silanol-terminated SiO2(101) in the α-cristobalite structure, αOH = 4.9 OH/nm² (single silanols only), reaction O-SiMe3* + H2O → O-H* + SiMe3(OH) (inhibitor's displacement; following O-H* + SiMe3(NMe2) → O-SiMe3* + HNMe2; the grafted Si is bonded to one O of the surface), 1.63 nm² simulation cell by ωB97M-V//r2SCAN+rVV10 (remark: not checked against measurements) → adsorption energy before reaction (negative if bound) -0.62 eV, reaction energy (from the separated reactants to the separated products) 0.53 eV, reaction energy (from the separated reactants to the adsorbed products, before desorption) -0.33 eV, desorption energy of the gaseous product 0.86 eV